First-principles data

| formula | case | method | remark | lower limit of the common logarithm of the Cu(111)-to-Al₂O₃ uptake-rate ratio at 150 °C | lower limit of the common logarithm of the Cu(111)-to-Al₂O₃ uptake-rate ratio at 250 °C | lower limit of the common logarithm of the Cu(111)-to-Al₂O₃ uptake-rate ratio at 350 °C | upper end of the range of log10(rate on Cu(111) / rate on Al₂O₃) for uptake at 150 °C | upper end of the range of log10(rate on Cu(111) / rate on Al₂O₃) for uptake at 250 °C | upper end of the range of log10(rate on Cu(111) / rate on Al₂O₃) for uptake at 350 °C |
|---|---|---|---|---|---|---|---|---|---|
| clean Cu(111) vs. amorphous Al₂O₃ with 7.2 OH/nm² | initial uptake of HfCl4 after the inhibitor 3-hexyne (100 Pa; a layer with a one-molecule gap in each cell wherever it stays), under 10 Pa of precursor | transition-state theory on optB88-vdW//r2SCAN+rVV10 (no better than guessing on published processes) | r2SCAN+rVV10 missed its lab check on sticking probabilities; first steps on ideal surfaces, not a film's selectivity; one patch of a glass that a learned potential made; the limits are for a further step that takes 1 s or no time; the slab has a lower form; this approach missed its lab check on selectivity; uptake on Al2O3 may be too high | -8.1 | -9.6 | -10.6 | 0.0 | 0.0 | 0.0 |